First-principles data

a silicon monovacancy near the interface of SiO2 with the (111) face of silicon (Δz = 1.9 Å into Si from interface 1, site with coordination 4 (all Si)) was studied in TASK (remark: one site in one model; a metastable level in HSE06; a nearby site is lower; a lower state of another sort isn't counted; the same calculation in HSE06 missed its lab check), where its thermodynamic charge-state transition energy (0/-1) from the top of the silicon valence band equals 0.97 eV. Within r2SCAN, H interstitial close to the Si(001)/Si2N2O interface (d = 0.4 Å from interface 2 into a-Si2N2O, bonding: 1 N (q = +1), 1 N (q = -1)) (remark: one site in one model; a metastable level in HSE06; the H stays a proton, with its electrons on the stack's own atoms; the same calculation in HSE06 missed its lab check) is found to have a thermodynamic charge-state transition energy (0/-1) from the top of the silicon valence band of 0.67 eV. an O vacancy near the interface of HfO2/SiO2 on Si(001) (model 2) (3.1 Å into amorphous HfO2 from interface 3 (the second SiO2/HfO2 interface), site bonded to 3 Hf) was studied in HISS (remark: one site in one model; a nearby site is lower; a lower state of another sort isn't counted; includes a wider rearrangement of the stack; not converged with the cell's size; a lower structure may be missing; the same calculation in HSE06 missed its lab check), where its thermodynamic charge-state transition energy (+2/+1) from the top of the silicon valence band equals 0.71 eV.